Simulation summary

formula, case, theory, remark, per-cell infrared absorption intensity summed over x and y in the surface plane [km/mol]
α-cristobalite SiO2(101) surface with 4.9 single silanol groups per nm², "band of the bend of CH bonded to two C and Hf (mixed with the C-C stretch of CH bonded to two C and Hf; the 4th highest in wavenumber of 6 such; 2 modes per cell) at the reacting site before the step O-Hf(C5H5)(NMe2)(OH)* + H2O → O-Hf(C5H5)(OH)2* + HNMe2 (earlier: HfCp(NMe2)3 binds at O-H and loses NMe2 as HNMe2, then H2O replaces the grafted group's NMe2 with OH, releasing HNMe2), computational cell 1.6 nm² in area", PBEsol, "not checked against measurements; rough, from few k-points", 21